{"formula": "MoF2 adsorbed on F-precovered Mo(110) with 3.6 F atoms per nm²", "case": "cell cross-section 1.12 nm^2", "xc": "rev-vdW-DF2", "nearest-neighbor distance from adsorbate Mo to surface Mo [Å]": 2.47, "minimum adsorbate–surface F–Mo distance [Å]": 2.21, "intramolecular Mo–F bond length of the adsorbed species [Å]": 2.00}